| crystal | space group | theory | electronic density of states near the Fermi level (within about 0.4 eV) [states/eV per atom] |
|---|---|---|---|
| Hf3Zr2C5 | C2/m | PBE | 0.154 |